Calculated properties

Pt2 S2 Se4 Ta1 (P3m1); rVV10; elastic stiffness c33 36.05 GPa; elastic stiffness c44 15.52 GPa; Poisson's ratio (Hill) 0.267
Hf1 O8 Zr3 (C222); hybrid DFT (HSE06); computed VBM–CBM gap 5.64 eV
Ce1 O4 Sn1 (P4/mmm), 1/1 SL; DFT (LDA) (remark: doubtful); directionally averaged hole effective mass (harmonic mean) 1.365 m_e
As1 In1 O8 Sb1 Y1 (I-4m2); DFT (r2SCAN); ΔE$_{f}$ -2.02 eV per atom
Be2 Mg2 Se1 Te3 (P-4m2); DFT-PBEsol (remark: without LO-TO splitting); highest-frequency Γ mode without LO–TO splitting 482 cm⁻¹
Ag5 Cd1 Sr1 (I-4m2); hybrid DFT (HSE06) (remark: doubtful); mean density of states in a window of roughly ±0.2 eV centred on E$_{F}$ 0.381 states/eV per atom
Nb1 Pt3 Ru6 Ta2 (C2/m); hybrid DFT (HSE06); mean density of states in a window of roughly ±0.4 eV centred on E$_{F}$ 0.473 states/eV per atom
Be1 Cu2 Sn1 Te4 (I-4), under uniaxial strain of -0.8% in the [100] direction; DFT-PBEsol (remark: without LO-TO splitting); highest-frequency Γ mode without LO–TO splitting 439 cm⁻¹
Cd1 Mg1 S1 Se1 (P3m1), at a pressure of 2 GPa; TASK; computed VBM–CBM gap 2.86 eV
Co2 Fe1 Rh1 (I-4m2), at a pressure of 4 GPa; r²SCAN+rVV10; net magnetic moment μ 1.89 Bohr magnetons per atom
H1 Sn1 Zr3 (Pm-3m); r²SCAN+SOC; ΔE$_{f}$ -0.51 eV per atom
Cu4 In1 La1 (F-43m); DFT (r2SCAN) (remark: without LO-TO splitting); highest-frequency Γ mode without LO–TO splitting 214 cm⁻¹
S2 Se2 Sn7 Te3 (C2/m); DFT-PBEsol; cell volume per atom 27.5 A^3/atom
Ge2 La1 Pd1 Zn1 (I-4m2), (110)-plane biaxial strain: +2%; DFT (r2SCAN); a 4.273 Å; lattice parameter c 10.84 Å; density 7.657 g cm⁻³; mean NN distance 2.701 Å; minimum first-shell distance around La 3.231 Å; maximum distance from La to its first-shell neighbors 3.451 Å
Ag1 Li1 Mg1 O2 (C2/m); vdW-DF-cx (remark: doubtful); directionally averaged hole effective mass (harmonic mean) 1.898 m_e
Ba1 O4 Ra3 (Cmmm); hybrid DFT (HSE06); computed VBM–CBM gap 3.12 eV
As1 K1 Li2 (R-3m); MS2; cell volume per atom 23.4 A^3/atom
Cd1 Cl6 Sn1 (R-3); DFT (LDA); minimum optical phonon frequency ω$_{min}$ at the Γ point (imaginary modes negative) 64.84 cm⁻¹
Al2 As3 B1 (P3m1), under uniaxial strain of -1% in the [0001] direction; hybrid DFT (HSE06); computed direct gap E$_{g}$,dir 1.196 eV
La2W4PbSiGe2C2 (I4mm); hybrid DFT (HSE06); Debye temperature from elastic constants 385.8 K
Ca2 Se4 Si1 (Ama2); DFT-PBEsol; directionally averaged hole effective mass (harmonic mean) 1.072 m_e; shear modulus (VRH average) 17.62 GPa; Hill-averaged Young's modulus 45.41 GPa; largest normal-mode wavenumber at the simulation cell's Brillouin-zone center 425.7 cm⁻¹; Poisson's ratio (Hill) 0.288; longitudinal wave velocity of the polycrystalline aggregate 3.844 km s⁻¹
Cd1 Ni2 Zr1 (P4/mmm); hybrid DFT (HSE06); elastic stiffness c13 75.05 GPa; elastic stiffness c33 152.8 GPa; elastic stiffness c44 41.31 GPa; Poisson's ratio (Hill) 0.334; longitudinal wave velocity of the polycrystalline aggregate 4.428 km s⁻¹; transverse elastic wave velocity in the polycrystal 2.211 km s⁻¹
Al1 As2 In4 Sb3 (Cm); DFT (LDA); ΔE$_{f}$ -0.16 eV per atom
Al3 Ga3 Ni4 Ta2 (I4/mmm); MACE-MPA-0 (machine-learned potential); ΔE$_{f}$ -0.42 eV per atom
Sb1 Ti1 W2 (P4$_{2}$/mmc); SevenNet-0 (machine-learned potential); shear modulus (VRH average) 56.12 GPa; Hill-averaged Young's modulus 155.0 GPa; elastic stiffness c11 396.5 GPa; elastic stiffness c12 142.6 GPa; elastic stiffness c13 142.5 GPa; elastic stiffness c33 322.6 GPa
Pb1 V1 Zr1 (I4/mmm), in the ZrVSb lattice; DFT (LDA); computed VBM–CBM gap 0.00 eV
Al1 Ga2 In1 Se3 Te1 (Cm), ε$_{biax}$ = +1.6% in the (100) plane, all other strains zero; HSE06+D3(BJ); minimum optical phonon frequency ω$_{min}$ at the Γ point (imaginary modes negative) 48.73 cm⁻¹
I1 P1 Zn1 (Cmcm); r²SCAN+D3(BJ); minimum optical phonon frequency ω$_{min}$ at the Γ point (imaginary modes negative) 37.40 cm⁻¹
As1 B1 Ga3 N3 (P3m1); r²SCAN+SOC; ΔE$_{f}$ -0.48 eV per atom
Ga3 In1 Y4 (P4/mmm); DFT-PBEsol; ΔE$_{f}$ -0.60 eV per atom
titanium ditelluride (P6$_{3}$mc); r²SCAN+D3(BJ); minimum optical phonon frequency ω$_{min}$ at the Γ point (imaginary modes negative) 21.32 cm⁻¹
O1 Pd1 Rb2 Se1 (Imm2), [010]–[001] shear strain: +3.6%; DFT-PBEsol (remark: without LO-TO splitting); highest-frequency Γ mode without LO–TO splitting 415 cm⁻¹